With HSE06+D3, we obtain for InAl3Se4 (space group Cm) a volume per atom of 26.5 A^3/atom.

With r2SCAN+D3(BJ), we obtain for a PdTi2N(11-20) slab (space group R-3m) (8.8 Å slab) a surface energy of 2.60 J m-2.

With PET-MAD-S 1.6 (machine-learned potential), we obtain for Ga2BAs2Sb (space group Imm2) a volume per atom of 21.0 A^3/atom.

Calculations on a Pb atom occupying a Sb lattice site in FeY6Sb2 (space group P-62m) (1 out of 6) with HSE12s (remark: doubtful: the cells may be in different spin or electronic states, so their differences needn't come from the stated change) yield an average DOS within approximately ±0.4 eV of the Fermi level of 0.521 states/eV per atom, a DOS spin polarization near EF of 0.67 %, a total spin moment per cell of 6.613 Bohr magnetons and a largest local spin magnetic moment μ_spin of 3.546 Bohr magnetons.